Computed values

[HSEsol] Mg3Y3Au2Cu [P31m], neutral Cu-on-Mg antisite, 27-atom cell: near-Fermi-level density of states (DOS, window half-width ≈ 0.4 eV) = 0.648 states/eV per atom